Formula & Case & Functional & Remark & ¹⁷O C_Q [MHz] \\
\hline
InGaZnO4 in a low-density amorphous state at 4.75 g/cm³ & O atom (bonded to 1 In and 2 Ga; 2.81 Å from the defect) at interstitial H (charge +1; as a hydroxyl; nearest metals Zn at 2.6 Å, In at 2.6 Å, In at 2.7 Å, Ga at 3.3 Å and Ga at 3.6 Å) & LAK on r2SCAN geometries & such values missed their lab check; a learned potential made the glass; includes a lasting rearrangement of the glass & 4.47 \\